[rev-vdW-DF2] rhombohedral thallium terbium selenide (TlTbSe₂) in R3̄m (remark: 4f moments left out): total magnetic moment per atom = 0.00 μ_B/atom
[the study of adsorption in HSE06 (starting from r²SCAN's structures)] monoclinic intermetallic Pd₂Cu₅ in C2/c, (201) face: HSE06 adsorption energy of H = -0.29 eV, HSE06 adsorption energy of CO = -1.202 eV, ΔE_ads(H) − ΔE_ads(CO) (HSE06) = 0.91 eV
[the study of doping limits (r²SCAN, against HSE06's band edges)] SmBi3O6 in Pa-3: n-type doping limit below the conduction band minimum = 1.99 eV
[DFT-r2SCAN] monoclinic yttrium molybdenum boride (YMoB₃) in P2₁/m: particle elongation (Gibbs–Wulff construction) = 1.04, particle flatness (Wulff model) = 1, largest {hkl} Wulff area fraction = 27 %, mean surface energy of the equilibrium morphology = 2.293 J/m^2, formation energy at a particle size of 5 nm = -0.437 eV per atom, sphericity of the Wulff shape = 0.93
[r²SCAN+rVV10] tetragonal (XeF₂)(IF₅) in I4/m, (100) face: E_surf = 0.19 J/m^2
[r²SCANh] tetragonal Cd₈SnGe₇P₁₆ in I4̄: average volume per atom = 22.7 Å^3/atom
[r²SCAN+D4] trigonal BiSiTe₃ in P3̄1m: volumetric mass density = 6.04 g/cc, energy relative to the most stable decomposition products = -38 meV/atom
[DFT-r2SCAN] κ-Co₃AlC: E_form = -0.10 eV per atom
[r²SCAN+rVV10] rhombohedral Mg₇TeBr₁₂ in R3̄: E_form = -1.59 eV per atom
[DFT-r2SCAN] triclinic Cu₃(AsO₄)₂ in P1̄: maximum local moment m_max = 0.69 Bohr magnetons, magnetisation μ0M = 0.00 T, energy of the lowest non-ferromagnetic order relative to the ferromagnetic state = -21 meV per magnetic atom
[DFT-r2SCAN] orthorhombic chromium manganese aluminum boride (CrMn₂AlB₄) in Pmmm, (111) face: E_surf = 2.10 J/m^2
[the RPA on formation and cohesion (on r²SCAN's orbitals)] cubic intermetallic AcAg in Pm3̄m: random-phase-approximation (RPA) formation energy = -0.19 eV per atom, cohesive energy E_coh from ACFDT-RPA = 3.50 eV per atom
[rev-vdW-DF2] fcc Ne in Fm3̄m: volumetric mass density = 1.50 g/cc, energy relative to the most stable decomposition products = -30 meV/atom [experiment: density = 1444 kg/m³ (solid, solid)]
[r²SCAN+rVV10] monoclinic Na₂GeSe₃ in P2₁/c: volumetric mass density = 3.80 g/cc, energy relative to the most stable decomposition products = -7 meV/atom, crystal binding energy relative to isolated atoms = 3.30 eV per atom [experiment: Na2GeSe3 (monoclinic, second modification): density = 3.72 g/cm³ (calculated from lattice parameters, X-ray)]
[r²SCAN+rVV10] orthorhombic mercury beryllium sulfide (HgBe₂S₃) in Fdd2: total magnetic moment per atom = 0.00 μ_B/atom
[r²SCAN+rVV10] orthorhombic intermetallic Cs₂Au₃Bi₅ in Ibam: volumetric mass density = 9.99 g/cc, energy relative to the most stable decomposition products = 32 meV/atom, crystal binding energy relative to isolated atoms = 2.77 eV per atom, DOS at the Fermi level = 0.41 per eV per atom